Calculated properties

Task: estimate the r²SCAN+rVV10 result for a two-dimensional crystal of AgBSe$_{2}$ (space group P-1, no. 2) (2 layers thick).
Answer: electron affinity (EA) 4.07 eV

Task: estimate the PET-OMat-S (machine-learned potential) result for Mg$_{4}$Pt$_{2}$PdAg (space group R-3m, no. 166).
Answer: B$_{0}$ 96 GPa

Task: estimate the SevenNet-l3i5 (machine-learned potential) result for a tin atom occupying a carbon lattice site (site 6 of 6) in GeSiC$_{3}$ (space group Cm, no. 8) (1 out of 18) (remark: doubtful: it relaxed to a cell whose proportions differ from the given one's by over 8%).
Answer: substitution energy E$_{sub}$ 0.35 eV

Task: estimate the WC result for Pd$_{2}$AsTe (space group P-6m2, no. 187) (remark: doubtful).
Answer: Fermi-surface average of v$_{F}$ 5.941 10⁵ m/s

Task: estimate the HISS result for a (100) film of Ti2Pd2Ag (about 15 Å thick (on the ordered crystal's own axes), with Ni for the outermost Pd).
Answer: computed band-gap energy 0.00 eV

Task: estimate the LDA result for a molybdenum atom occupying an indium lattice site (site 1 of 2) in InSb-IV (space group Cmcm, no. 63) (1 out of 12) (remark: doubtful: it includes the strain energy of another functional's geometry).
Answer: substitution energy E$_{sub}$ 2.47 eV

Q: What does r²SCAN+rVV10 give for MoNi$_{2}$Zn (space group P4/mmm, no. 123)?
A: The volume is 12.1 Å3/atom.

Task: estimate the PBEsol result for thortveitite-type Sc$_{2}$Ge$_{2}$O$_{7}$ (space group C2/m, no. 12).
Answer: volume 12.4 Å3/atom